Simulation summary

Task: estimate the r2SCAN+rVV10 result for Ca2Pd3Bi4 (I4/mmm).
Answer: ρλ along the worst axis 108 ×10⁻¹⁶ Ω m²

Task: estimate the r2SCAN result for TiNbMn4 (R3m).
Answer: ρλ along the worst axis 16.2 ×10⁻¹⁶ Ω m² and transport spin polarization Pt -6 %

Task: estimate the r2SCAN result for Ti4InC2Sb (P-6m2, no. 187).
Answer: ρλ along the worst axis 66.4 ×10⁻¹⁶ Ω m²

Q: What does r2SCAN give for TaW5 (Cmmm, no. 65)?
A: The ρλ along the worst axis is 12.5 ×10⁻¹⁶ Ω m².

Task: estimate the r2SCAN result for Ce3Pb4Sn3 (Cmmm, no. 65).
Answer: ρλ along the worst axis 25.8 ×10⁻¹⁶ Ω m² and transport spin polarization Pt -1 %

Task: estimate the r2SCAN result for CaAg2P2 (I4/mmm, no. 139).
Answer: ρλ along the worst axis 35.0 ×10⁻¹⁶ Ω m²

Q: What does r2SCAN give for La2Co2Ga2C (C2/m, no. 12)?
A: The ρλ along the worst axis is 43.7 ×10⁻¹⁶ Ω m².

Task: estimate the r2SCAN result for Y3CSb (Cmmm, no. 65).
Answer: ρλ along the worst axis 33.2 ×10⁻¹⁶ Ω m²

Q: What does r2SCAN give for La2Au3ZnGa4 (P-4m2)?
A: The ρλ along the worst axis is 21.3 ×10⁻¹⁶ Ω m².

Task: estimate the r2SCAN result for Zr10Al3Sb3 (P-62m).
Answer: ρλ along the worst axis 35.3 ×10⁻¹⁶ Ω m²

Task: estimate the r2SCAN result for TaNb2W3Mo6 (Immm, no. 71).
Answer: ρλ along the worst axis 8.39 ×10⁻¹⁶ Ω m²

Task: estimate the r2SCAN result for LiBeB14 (Imma, no. 74).
Answer: ρλ along the worst axis 44.4 ×10⁻¹⁶ Ω m²

Q: What does r2SCAN give for La8CoNi2Rh (P2/m, no. 10)?
A: The ρλ along the worst axis is 37.6 ×10⁻¹⁶ Ω m² and the transport spin polarization Pt is -16 %.

Q: What does r2SCAN give for ScTiN2 (P4/mmm, no. 123)?
A: The ρλ along the worst axis is 10.5 ×10⁻¹⁶ Ω m².

Task: estimate the r2SCAN result for SrCoIrGe2 (I-4m2, no. 119).
Answer: ρλ along the worst axis 28.7 ×10⁻¹⁶ Ω m²

Q: What does r2SCAN give for HfMo (Imma, no. 74)?
A: The ρλ along the worst axis is 14.9 ×10⁻¹⁶ Ω m².